Computed values

When the initial uptake of MoOF4 after the inhibitor acetylacetone (enol) (100 Pa; a layer with a one-molecule gap in each cell wherever it stays) on uncovered Mo(110) vs. NH<sub>2</sub>/NH-terminated amorphous Si<sub>3</sub>N<sub>4</sub> (4.3 and 4.3 per nm² respectively) (10 Pa precursor partial pressure) is calculated with transition-state theory on r2SCAN+rVV10 (no better than guessing on published processes) (remark: this method missed its lab check on sticking probabilities; first steps on ideal surfaces, not a film's selectivity; one patch of a glass that a learned potential made; the slab has a lower form; this approach missed its lab check on selectivity; uptake on Mo(110) may be too high), the decadic logarithm of the uptake rate ratio r(Mo(110))/r(Si<sub>3</sub>N<sub>4</sub>) at 250 °C is 0.0, the decadic logarithm of the uptake rate ratio r(Mo(110))/r(Si<sub>3</sub>N<sub>4</sub>) at 400 °C is 0.0 and the decadic logarithm of the uptake rate ratio r(Mo(110))/r(Si<sub>3</sub>N<sub>4</sub>) at 550 °C is 8.0.